Calculations on CsKNa2Se2 (P-4m2) with RPBE (remark: doubtful: it includes the strain energy of another functional's geometry) yield a formation energy referenced to the F-43m phases of KNaSe and CsNaSe of 8.765 meV atom⁻¹.
With HSE06 hybrid DFT, we obtain for ordered Cs0.25K0.75NaSe (P-43m, cubic) (remark: doubtful: it includes the strain energy of another functional's geometry) a formation energy referenced to the F-43m phases of KNaSe and CsNaSe of 7.687 meV atom⁻¹.